Calculated properties

* Ti₃ZrSi₄ [#6]: HSEsol V/N 15 Å³/atom
* CsFrAt₂ [#123]: DFT (r2SCAN) V/N 54 Å³/atom
* In₂BaP₂ [#166]: DFT (r2SCAN) Debye temperature from elastic constants 282.3 K
* RhRuMo₃Nb₃ [#25]: HSEsol calculated band gap Eg 0.0 eV
* CaZn5O6 [C222]: PET-OMAD-S (machine-learned potential) Hill shear modulus 31.51 GPa, E_VRH 87.41 GPa, Poisson's ratio (Voigt–Reuss–Hill average) 0.387, longitudinal sound speed in the polycrystalline material 5.778 km/s, transverse wave speed cT in a polycrystalline solid 2.482 km/s, Debye temperature from elastic constants 359.5 K
* SnAu₂Ba₂ [#71], ε_biax = -3% in the (100) plane: hybrid DFT (HSE06) calculated band gap Eg 0.0 eV
* SnThK₂S₄ [#10]: DFT (r2SCAN) electron effective mass m* 0.93 m₀
* Na2ZnO2 [I4/mmm]: DD-r2SCANH calculated band gap Eg 4.6 eV
* zirconium orthogermanate [#119]: rigid-ion Morse (force field) (remark: doubtful: it relaxed to a cell whose proportions differ from the given one's by over 8%) K0 217 GPa [measured: ZrGeO4 (I41/a): bulk modulus = 238 GPa]
* Zr₂HfCa₃N₆ [#12]: SOGGA (remark: doubtful) electron effective mass m* 0.23 m₀
* NbZr₂C [#187]: DFT (PBEsol) ΔHf -0.4 eV per atom
* AgAuNi10 [C2/m]: PBEsol+SOC net magnetic moment μ 0.4 μ_B/atom
* Ir₂TiCaGe [#119]: hybrid DFT (HSE06) (remark: without LO-TO splitting) ω_max(Γ) 299 cm^-1
* FeLiSeS [#24]: r2SCAN+rVV10 (remark: not the ground state; doubtful: it includes the strain energy of another functional's geometry) ΔHf -0.5 eV per atom
* Ga₂PtRh₃ [#10], biaxially strained by +3% in the (001) plane, cell otherwise fixed: MACE-MPA-0 (machine-learned potential) (remark: without LO-TO splitting) ω_max(Γ) 192 cm^-1
* Ga₂AlP₂Sb [#8], ε_biax = +1% in the (100) plane: DFT (PBEsol) (remark: doubtful) static dielectric constant ε0 14
* rock-salt CaTe [Fm-3m], -2.4% biaxial strain in the (001) plane: PBEsol0 calculated lowest direct bandgap 4.029 eV
* Ga₄BAs₅ [#119], -1% uniaxial strain parallel to [100]: r2SCAN+D4 V/N 20 Å³/atom
* Ir₂Nb₅Ta [#139]: DFT (r2SCAN) density of electronic states g(E) within roughly 0.2 eV on either side of the Fermi level 0.796 states/eV per atom, Hill shear modulus 37.61 GPa, E_VRH 106.8 GPa, elastic stiffness constant C11 317.1 GPa, elastic stiffness constant C12 187.8 GPa, elastic stiffness constant C13 167.4 GPa
* Al₄CdSb₄Se [#160]: SevenNet-l3i5 (machine-learned potential) ΔHf -0.3 eV per atom
* arsenic mononitride [#12]: DD-r2SCANH calculated lowest direct bandgap 3.203 eV
* SnHgZnGeP₄ [#82]: DFT (PBEsol) transverse wave speed cT in a polycrystalline solid 2.712 km/s, Debye temperature from elastic constants 319.9 K
* SiGe₉ [#119], -1.6% uniaxial strain parallel to [110]: DFT-LDA V/N 21 Å³/atom
* In₄Si₃GeO₁₄ [#166]: DFT (r2SCAN) ρ_calc 6.483 g/cc, average nearest-neighbor distance ⟨dNN⟩ 1.873 Å, unit-cell edge length a 6.666 Å, c 16.78 Å, average distance d_avg from Si to the 6 nearest atoms 1.795 Å, average distance d_avg from Ge to the 6 nearest atoms 1.896 Å
* InAuNi₂ [#123]: DFT (r2SCAN) polarization-averaged intraband plasma energy 3.589 eV, basal-plane Drude plasma energy ħω_p 3.199 eV, Drude plasma frequency for light polarized along c 4.264 eV, (ρλ)_avg over directions 21.81 10⁻¹⁶ Ω m², basal-plane resistivity scaling figure of merit (ρ0λ) 25.68 10⁻¹⁶ Ω m², product of resistivity and electron mean free path along the c direction 16.77 10⁻¹⁶ Ω m²
* SnZn₂S₄ [#82]: DFT-LDA elastic stiffness constant C13 35.65 GPa, elastic stiffness constant C33 72.57 GPa, elastic stiffness constant C44 38.09 GPa, Poisson's ratio (Voigt–Reuss–Hill average) 0.256, longitudinal sound speed in the polycrystalline material 4.539 km/s, transverse wave speed cT in a polycrystalline solid 2.598 km/s
* Mo₃ZrGe₂ [#107]: hybrid DFT (HSE06) (remark: doubtful: it includes the strain energy of another functional's geometry) ΔHf -0.2 eV per atom
* Co2B [I4/mcm], +1.6% biaxial strain in the (001) plane, other dimensions held: DFT (PBEsol) lowest q = 0 optical phonon frequency ν_opt (minus sign if imaginary) 156.9 cm^-1
* YZn3Ni2 [Cmmm]: hybrid DFT (HSE06) Debye temperature from elastic constants 335.8 K
* AlRu₂Nb [#225], ε_biax = +1.5% in the (001) plane: hybrid DFT (HSE06) energy difference ΔE with respect to the unstrained lattice 10.35 meV per atom, half-trace of the in-plane stress tensor (compression negative) 7.546 GPa
* Pb₂TeCl₂ [#12]: DFT-LDA maximum zone-centre phonon frequency ω_max of the modelled cell 182.6 cm^-1
* Zn2SnGeO6 [R3]: r2SCAN+rVV10 V/N 11 Å³/atom